Simulation summary

## TiNbRu3Ag in Amm2
DFT (r2SCAN) results
remark: without LO-TO splitting
highest optical phonon frequency at Γ: 267 cm^-1

## monoclinic CuAlTe2 (copper aluminum telluride) in Pm, no. 6, at 1 GPa
r²SCAN+D3(BJ) results
remark: without LO-TO splitting
highest optical phonon frequency at Γ: 357 cm^-1

## wurtz-stannite Ag2CdSiS4, +1.6% biaxial strain in the (010) plane
hybrid DFT (HSE06) results
remark: without LO-TO splitting
highest optical phonon frequency at Γ: 522 cm^-1

## LuBS3 in C2/m, on the lattice of LaBS3
DFT-PBEsol results
remark: without LO-TO splitting
highest optical phonon frequency at Γ: 672 cm^-1

## monoclinic Ca2Cd3Se4Te in Cm, no. 8, +0.75% uniaxial strain along [100]
hybrid DFT (HSE06) results
remark: without LO-TO splitting
highest optical phonon frequency at Γ: 200 cm^-1

## orthorhombic KLi2F3 in Immm, no. 71
DFT (LDA) results
remark: without LO-TO splitting
highest optical phonon frequency at Γ: 519 cm^-1

## orthorhombic LaWN3 (lanthanum tungsten nitride) in Pmc21, no. 26, on the lattice of YWN3
DFT-PBEsol results
remark: without LO-TO splitting
highest optical phonon frequency at Γ: 960 cm^-1

## cubic Sc2HgIn in Fm-3m, no. 225
DFT-PBEsol results
remark: without LO-TO splitting
highest optical phonon frequency at Γ: 198 cm^-1